DFT results

| crystal | symmetry | case | method | remark | result |
|---|---|---|---|---|---|
| HfZrO4 | Pc | Al on Zr's site, an ordered alloy, in its lowest form at each charge | HSE06 | it may have changed its form; not checked against measurements | change in formation energy at -2% biaxial strain in the (001) plane (charge -1, Fermi level at the valence band top) -180 meV |
| rhombohedral LaAlO3 | R-3c | vacancy of Al next to interstitial H, in its lowest form at each charge | HSE06 | rough, as the host's stress is far from linear; it may have changed its form; not checked against measurements | change in formation energy at -2% biaxial strain in the (001) plane (charge -2, Fermi level at the valence band top) 119 meV |
| α-gallium nitride | - | F–F complex (F_N–F_i), global-minimum configuration found for each charge state | HSE06 | it may have changed its form; not checked against measurements | change in formation energy at -2% biaxial strain in the (001) plane (charge +1, Fermi level at the valence band top) 560 meV |
| anatase (titanium dioxide) | - | Bi-on-Ti substitution (BiTi), global-minimum configuration found for each charge state | HSE06 | it may have changed its form; not checked against measurements | change in formation energy at -2% biaxial strain in the (001) plane (charge -1, Fermi level at the valence band top) 437 meV |
| β-gallium oxide | C2/m, monoclinic | native Ga interstitial (Ga_i), global-minimum configuration found for each charge state | HSE06 | it may have changed its form; not checked against measurements | change in formation energy at -2% biaxial strain in the (001) plane (charge +1, Fermi level at the valence band top) 565 meV |